First-principles data

wurtzite gallium nitride (P6_3mc, no. 186), F–B complex (F(i)–B(Ga)), charge -1, C3v symmetry, local vibrational mode: the 2nd highest of 7 by DFT (r2SCAN) => fraction of the mode's kinetic energy on a nearby N atom (largest contribution among 3 such atoms) 0.03, normalized kinetic energy distribution (KED) weight of the N atom contributing 2nd most to the mode out of 3 nearby 0.03, fraction of the mode's kinetic energy on a nearby N atom (3rd largest contribution among 3 such atoms) 0.02